Simulation summary

rev-vdW-DF2 predicts that Ti in place of one Rh atom in the top plane of the Rh(100) surface has a vertical offset of Ti above the highest atoms of the clean substrate of 0.01 Å, a Ti displacement from the ideal lattice site of 0.01 Å, a Ti–Rh NN distance of 2.61 Å, a net Bader charge of Ti of 1.29 e and a maximum displacement of the host atoms of 0.04 Å.
RPBE + defect scattering theory predicts that interstitial Li in LiAl [Fd-3m] (remark: not checked against measurements; may not be converged with the cell's size; a host atom left its site as it relaxed; another form has nearly the same energy) has a residual resistivity increase per at.% of defects, dilute limit of 23.2 μΩ cm per at.%.
RPBE on r2SCAN+rVV10 geometries gives single Sn atom on freestanding pristine monolayer 1T-HfS2 (remark: not checked against measurements; assumes that the spin changes freely) a through-plane migration barrier across the sheet from the landing site of 4.16 eV.
transition-state theory on rev-vdW-DF2//r2SCAN+rVV10 predicts that the reaction C4H12NOSi* + H* → C4H13NOSi at a full inhibitor layer of bis(dimethylamino)dimethylsilane (bound by SiMe2(NMe2)2 + H* → SiC4H12N* + C2H7N; 2.0 per nm²) on amorphous TiO2 with 4.1×10¹⁴ OH/cm² (1.46 nm² periodic slab model) (remark: r2SCAN+rVV10 missed its lab check on layers' densities and losses; a higher saddle may lie on the way; one patch of a glass that a learned potential made) has an Ea(forward, 250 °C) in the Arrhenius rate law of 0.74 eV, a log10 k_fwd (k_fwd in s⁻¹) at 250 °C of 4.9 and a lg(k_rev/s⁻¹), T = 250 °C of 6.2.
optB88-vdW//rev-vdW-DF2 gives Mo(N(CH3)2)* → Mo* + N(CH3)2* on Mo(111) (remark: this method puts whole depositions too far uphill) a reaction energy with each species adsorbed separately of 0.23 eV.
HSE06-D3(BJ)//r2SCAN+rVV10 gives the reaction O-H* + InCl3 → O-InCl2* + HCl (first ligand exchange) on rutile SnO2(110), hydroxylated with 4.7 terminal OH/nm² and 4.7 bridging OH/nm² (1.29 nm² simulation cell) (remark: not checked against measurements; sensitive to the slab's thickness) an adsorption energy prior to reaction, negative for binding of -1.94 eV and an overall reaction energy at the best site found, separated reactants to separated products of -0.72 eV.
DFT-HSE06 predicts that substitutional Nb on the Hf site (Nb_{Hf}) in HfO2 [Pca21, #29] has a r_min(Nb–O), charge state q = +1 of 1.89 Å, a displacement of Nb from the lattice site in charge state +1 of 0.02 Å, a r_min(Nb–O), charge state q = 0 of 2.03 Å, a displacement of Nb from the lattice site in charge state 0 of 0.03 Å, a r_min(Nb–O), charge state q = -1 of 2.12 Å and a displacement of Nb from the lattice site in charge state -1 of 0.05 Å.
RPBE gives Bi-doped Σ11 (113)[1-10] symmetric tilt grain boundary in fcc Cu (solute coverage of one atom per 0.85 nm²) (remark: only its sign in r2SCAN was checked against measurements) a Rice-Wang change in work of separation per solute atom, solute at its most stable site on either fracture surface (negative if embrittling) of -2.00 eV.